Within DFT-PBEsol, a (10-11)-oriented surface of Ag1 Pt2 Sc4 [R-3m] (7.9 Å film) is found to have a work function of 3.13 eV.
Within vdW-DF-cx, a (001)-oriented surface of Cu4 Ti1 [Pnma] (6.4 Å film) is found to have a work function of 4.62 eV.
A (110)-oriented surface of Fe2 Mn1 Ni3 [Amm2] (3.7 Å film) was studied in DFT-PBEsol, where its work function equals 4.25 eV.
Within DFT-PBEsol, a (110)-oriented surface of C1 Nb6 P2 [C2/m] (12.7 Å film) is found to have a work function of 3.72 eV.
Within DFT-r2SCAN, a (11-20)-oriented surface of Ag1 Al3 Ti2 [P3m1] (5.8 Å film) is found to have a work function of 3.86 eV.
The (11-20) surface of CoPdGe2Si2 [R3m] (7.9 Å film) was studied in DFT-PBEsol, where its work function equals 4.85 eV.
The (100) surface of CeRh2Ge2 [I4/mmm] (8.2 Å film) was studied in EV93 (remark: doubtful), where its work function equals 3.50 eV.
A (001)-oriented surface of In1 N1 Sc2 [Cmcm] (11.2 Å film) was studied in HSE12, where its work function equals 3.25 eV.
The (110) surface of MgAg2Zn [Fm-3m] (11.3 Å film) was studied in DFT-r2SCAN, where its work function equals 4.31 eV.
A (100)-oriented surface of Ca1 In7 Ir2 [I4/mmm] (6.8 Å film) was studied in DFT-HSE06, where its work function equals 4.04 eV.
A (110)-oriented surface of S1 Se2 Sn2 Te1 [Imm2] (16.3 Å film) was studied in N12, where its work function equals 4.57 eV.
Within r2SCAN+SOC, a (100)-oriented surface of Mo1 Ta1 [P4/nmm] (4.8 Å film) is found to have a work function of 3.80 eV.
A thin film exposing the (10-10) face of Au1 V6 (about 10 Å thick ({541} on the underlying cubic axes), with Nb for the outermost V) was studied in BEEF-vdW, where its work function equals 4.32 eV.
A (110)-oriented surface of B1 NpTe (6.5 Å film) was studied in DFT-r2SCAN, where its work function equals 3.12 eV.
A (001)-oriented surface of In1 La8 Mg2 [C2/m] (22.8 Å film) was studied in SOGGA, where its work function equals 2.99 eV.
A (001)-oriented surface of Ga2 Os1 [Fddd] (6.5 Å film) was studied in DFT-r2SCAN, where its work function equals 4.58 eV.